Q: What does HSE06+D3(BJ) give for the neutral Au vacancy (site 1 of 2) in AuAsS4 (space group P-1) (36-atom host supercell, chemical potentials taken from the elemental phases) (remark: doubtful: it includes the strain energy of another functional's geometry)?
A: The E_form is 1.22 eV.

Q: What does PBEsol+D3 give for a MgS2(001) slab (space group Pa-3) (12.1 Å thick)?
A: The CBM depth below vacuum is 3.09 eV.

Task: estimate the r²SCAN result for the (110) surface of TiTaW2 (space group F-43m) (4.5 Å film).
Answer: calculated bandgap energy 0.00 eV

Q: What does optB86b-vdW give for La2PbI2 (space group P-3m1)?
A: The C44 is 9.07 GPa and the Poisson's ratio νH in the Hill approximation is 0.276.

Q: What does TPSS give for a sheet of GeSe (space group R-3m) (1 layer)?
A: The electron effective mass m* is 0.31 mₑ.

Q: What does MACE-MPA-0 (machine-learned potential) give for Sr2AlGeP (space group P21/m)?
A: The K0 is 36 GPa.

Task: estimate the PBE0 result for ordered ZnSe0.5Te0.5 (space group P3m1).
Answer: calculated maximum gap around the Fermi energy 2.185 eV and calculated occupied-unoccupied gap 2.185 eV
In experiments on ZnSe0.5Te0.5 (alloy, F-43m), the band gap is 2.3 eV.

Task: estimate the GGA-PBEsol result for CdSnZnO3 (space group P21/m).
Answer: K0 74 GPa